[HISS] orthorhombic bismuth oxysulfide (space group Pnnm, orthorhombic), (001) face, 5.7 Å slab: computed bandgap = 1.27 eV
[rev-vdW-DF2] orthorhombic Rh2Sb (space group Pnma, orthorhombic), (100) face, 8.5 Å slab (remark: doubtful: it includes the strain energy of another functional's geometry): surface energy = 1.17 J/m²
[GGA-PBEsol] tetragonal Ga4Zn3Ba (space group P4/mmm, tetragonal), Cd at the Ga position, substitution level 1/16: substitution energy E_sub = 0.39 eV
[LDA] orthorhombic HgLiCsSe2 (space group Cmme, orthorhombic), In at the Hg position, substitution level 1/6 (remark: doubtful: it includes the strain energy of another functional's geometry): substitution energy E_sub = 0.89 eV
[BEEF-vdW] trigonal hafnium digermanide (space group P3212, trigonal), Zr at the Hf position, substitution level 1/9: density of states within about 0.4 eV of the Fermi energy = 0.378 states/eV per atom
[GGA-PBEsol] tetragonal Al2NiNb (space group I-4m2, tetragonal), (100) face, 5.7 Å slab: density of states within about 0.2 eV of the Fermi energy = 0.747 states/eV per atom
[EV93] cubic GaCuAuSc (space group F-43m, cubic), (110) face, 11.2 Å slab: density of states within about 0.2 eV of the Fermi energy = 0.473 states/eV per atom
[LDA] Cs3ScF6 (space group Fm-3m): formation energy per atom = -3.48 eV per atom
[r²SCAN] tetragonal Rh2WMg (space group P4/mmm, tetragonal), (110) face, 8.1 Å slab: avg. NN distance r_NN = 2.610 Å, extent of the slab's atomic coordinates along the surface normal = 6.721 Å, smallest interatomic separation = 2.515 Å
[HSE] tetragonal Rh2W (space group I41/amd, tetragonal) (remark: doubtful: it includes the strain energy of another functional's geometry): formation energy per atom = -0.25 eV per atom
[HSEsol] rhombohedral AcNaPo2 (space group R-3m, rhombohedral): computed bandgap = 1.97 eV
[r²SCAN] NbTi, film with its surfaces parallel to the (110) planes, ~14 Å thick, outermost Nb replaced by Fe (remark: doubtful): magnetic moment = 0.22 μB/atom
[GGA-PBEsol] orthorhombic Fe3Sr2O3S2 (space group Pbam, orthorhombic), neutral O-site vacancy (3-fold site), supercell of 40 atoms: density of states within about 0.4 eV of the Fermi energy = 0.535 states/eV per atom, spin polarization near E_F = -45.47 %, M_tot per cell = 41.54 μ_B, largest local magnetic moment (spin contribution) = 3.095 μ_B
[PET-OMAD-S (machine-learned potential)] TaAg6Pt2 (space group Immm): bulk modulus K = 145 GPa
[r²SCAN] antiperovskite Sc3InN (space group Pm-3m): density of states within about 0.4 eV of the Fermi energy = 0.459 states/eV per atom
[r²SCAN] tetragonal Ni12Pt3Fe (space group I4/mmm, tetragonal), neutral Pt-site vacancy (site 2 of 2), 32 atoms per supercell, pure elements as reference: defect formation energy = 2.06 eV